| Crystal | Case | Method | Remark | Result |
|---|---|---|---|---|
| amorphous In-Ga-Zn-O (In:Ga:Zn = 2:1:1) | O atom (bonded to 3 In and 1 Zn; 3.36 Å from the defect) at interstitial H (charge -1; as H on metal; nearest metals In at 1.8 Å, In at 1.9 Å, Zn at 2.7 Å, Zn at 3.0 Å and In at 3.2 Å) | LAK on r2SCAN geometries | such values missed their lab check; a learned potential made the glass; usually not the lowest form at this charge | oxygen-17 quadrupolar coupling C_Q -3.42 MHz |
| amorphous indium zinc oxide with an atomic In:Zn ratio of 1:2 | O atom (bonded to 1 In and 3 Zn; 3.86 Å from the defect) at interstitial H (charge -1; as H on metal; nearest metals In at 1.8 Å, Zn at 1.9 Å, Zn at 2.1 Å, In at 2.9 Å and In at 2.9 Å) | r²SCAN | such values missed their lab check; a learned potential made the glass; usually not the lowest form at this charge | oxygen-17 quadrupolar coupling C_Q -3.07 MHz; EFG tensor asymmetry 0.01 |
| amorphous Ga-Zn oxide (Ga:Zn = 1:1) | O atom (neighbours Ga at 1.81 Å (which has 4 O), Zn at 1.98 Å (4 O), Zn at 2.01 Å (4 O); 3.98 Å from the defect) at interstitial H (charge -1; as H on metal; nearest metals Zn at 1.6 Å, Zn at 2.0 Å, Zn at 3.2 Å, Ga at 3.2 Å and Zn at 3.5 Å) | HSE06 on r2SCAN geometries | such values missed their lab check; a learned potential made the glass; usually not the lowest form at this charge; the sign means little, as η is near 1 | oxygen-17 quadrupolar coupling C_Q -5.69 MHz; EFG tensor asymmetry 0.93 |
| amorphous In-Ga-Zn-O (In:Ga:Zn = 4:1:1) | O atom (bonded to 2 In and 1 Ga; 3.69 Å from the defect) at an O vacancy (charge +2; the missing O was bonded to 2 In and 1 Ga; nearest metals In at 2.0 Å, Ga at 2.1 Å, In at 2.7 Å, Zn at 3.1 Å and Ga at 3.1 Å) | r²SCAN | such values missed their lab check; a learned potential made the glass | oxygen-17 quadrupolar coupling C_Q 4.71 MHz; EFG tensor asymmetry 0.70 |